First-principles data

CCSD(T)//ωB97X-D3(BJ) run on gas-phase dissociative electron attachment e⁻ + InMe2(NC4H8) → InMe(NC4H8)⁻ + CH3, ligand: pyrrolidino (remark: not checked against measurements) finished: thermochemical threshold at 0 K = 1.04 eV